First-principles data

diffusion of the pair of substitutional S and a vacancy on Si sites along the coincidence interface of C54 TiSi2(001) with bcc Ta(110) (matched at 6:15 surface cells, rotated by 10.7°, Ta strained by 1.6% and 0.2%, with a the shortest axis and c the longest) was studied in RPBE (remark: the same calculation in r2SCAN missed its lab check; an idealized interface), where its defect segregation energy, E_seg, from the TiSi₂ bulk to the boundary (negative for attraction) equals -1.95 eV.

diffusion of B on interstitial sites along the (131) twin boundary in TiSi₂ of C54 type (with a the shortest axis and c the longest) was studied in PBEsol (remark: not checked against measurements), where its defect segregation energy, E_seg, from the TiSi₂ bulk to the boundary (negative for attraction) equals -0.30 eV.

Within RPBE, diffusion of the interstitial H along the coincidence interface of C54 TiSi2(001) with N-terminated wurtzite AlN(000-1) (surface meshes matched 4:9, azimuthal rotation 0.1°, epitaxial strains in AlN of 2.5% and 1.9%, Miller indices for a < b < c) (remark: the same calculation in r2SCAN missed its lab check; an idealized interface; some host atoms leave their sites in the lowest form) is found to have a defect segregation energy, E_seg, from the TiSi₂ bulk to the boundary (negative for attraction) of -0.74 eV.

diffusion of the interstitial H along the coherent interface of C54 TiSi2(001) with O-terminated α-quartz SiO2(0001) (surface meshes matched 1:1, azimuthal rotation 0.1°, epitaxial strains in SiO₂ of -2.9% and -3.4%, Miller indices for a < b < c) was studied in RPBE (remark: the same calculation in r2SCAN missed its lab check; an idealized interface), where its defect segregation energy, E_seg, from the TiSi₂ bulk to the boundary (negative for attraction) equals -0.52 eV.